{"compound": "Sn atom dissolved interstitially in amorphous Ru70Ta30", "system": "relaxed from the largest voids, mean over sites", "method": "r2SCAN", "remark": "a learned potential made the glass", "Bader charge of Sn (at rest) [e]": 0.25, "Bader volume of Sn (at rest) [Å³]": 16.3, "magnetic moment of Sn (at rest) [μB]": 0, "distance from Sn to its nearest atom (at rest) [Å]": 2.56}
{"compound": "one additional Sn atom in an amorphous SiO2 network carrying one OH group per six Si atoms", "system": "charge +2, mean over cells' lowest sites", "method": "r2SCAN", "remark": "the glass is a bond-switching model", "Bader charge of Sn [e]": 1.59, "net spin moment [μB]": 0.0}
{"compound": "orthorhombic MoN", "space_group": "Pnma", "system": "Sn incorporated on the N sublattice (SnN)", "method": "r2SCAN", "Bader charge of Sn [e]": -0.14, "magnetic moment of Sn [μB]": 0, "relaxation volume [Å³]": 19.6, "shortest Sn-Mo distance [Å]": 2.44, "shortest Sn-N distance [Å]": 2.86}
{"compound": "an extra Sn atom in amorphous Si2N2O", "system": "charge +2, mean over cells' lowest sites", "method": "r2SCAN", "remark": "a learned potential made the glass; the guest binds to a flaw of the glass in some cells", "Bader charge of Sn [e]": 1.40, "net spin moment [μB]": 0.0}